First-principles data

W solute substituting for Rh at the 60° dislocation with Burgers vector 1/2⟨110⟩ in Rh in Fm-3m (b = 1/2⟨110⟩, line direction ⟨110⟩, slip plane (111), defect spacing of 8.0 Å along the line) was studied in DFT (PBEsol), where its W nearest-neighbour distance at the dislocation core equals 2.61 Å, its net charge of W at the dislocation core from Löwdin population analysis equals 0.31 e, its core-centre distance of the minimum-energy site equals 3.6 Å and its Voronoi excess volume of its most favourable core site before segregation equals 4.0 %.
Within DFT (PBEsol), W substituting for Mo at a ⟨100⟩ edge dislocation in Mo in Im-3m (⟨100⟩(011) slip system, dislocation line along ⟨011⟩, one defect every 8.9 Å along the dislocation) is found to have a W nearest-neighbour distance at the dislocation core of 2.57 Å, a net charge of W at the dislocation core from Löwdin population analysis of 0.14 e, a core-centre distance of the minimum-energy site of 4.2 Å and a Voronoi excess volume of its most favourable core site before segregation of 4.1 %.
W solute substituting for Cu at the 60° dislocation with Burgers vector 1/2⟨110⟩ in Cu in Fm-3m (b = 1/2⟨110⟩, line direction ⟨110⟩, slip plane (111), defect spacing of 7.6 Å along the line) was studied in DFT (PBEsol), where its W nearest-neighbour distance at the dislocation core equals 2.51 Å, its net charge of W at the dislocation core from Löwdin population analysis equals -0.57 e, its core-centre distance of the minimum-energy site equals 3.5 Å and its Voronoi excess volume of its most favourable core site before segregation equals 5.9 %.
Interstitial W at the Frank partial of interstitial type in Si in Fd-3m (Burgers vector 1/3⟨111⟩, line along ⟨110⟩, fault plane (111), core structure: 5/7 ring, with every atom fourfold, one defect per 15.4 Å of line) was studied in DFT (r2SCAN), where its distance between tungsten and its closest atom in the bulk, charge 0 equals 2.44 Å, its Löwdin charge of W in the bulk, charge state 0 equals 0.04 e and its relaxation volume in the bulk, charge state 0 equals 2.5 Å³.
Within DFT (PBEsol), Ta-site W impurity at the screw dislocation (b = 1/2⟨111⟩) in Ta in Im-3m (b = 1/2⟨111⟩, line direction ⟨111⟩, defect spacing of 8.5 Å along the line) is found to have a W nearest-neighbour distance at the dislocation core of 2.73 Å, a net charge of W at the dislocation core from Löwdin population analysis of 0.13 e, a core-centre distance of the minimum-energy site of 5.8 Å and a Voronoi excess volume of its most favourable core site before segregation of -0.3 %.